At the DFT (PBEsol) level, Cs5Rb6NaO12 (space group Pmm2) (remark: doubtful: the cell and its end members may not have kept one structure) shows an E_mix (ref. CsRbO₂ and RbNaO₂, both Pmmn) of 14.54 meV/atom.
At the PBE+D3 level, CsRb₃Na₂O₆ (space group Pmm2, #25) (remark: doubtful: the cell and its end members may not have kept one structure) shows an E_mix (ref. CsRbO₂ and RbNaO₂, both Pmmn) of 36.48 meV/atom.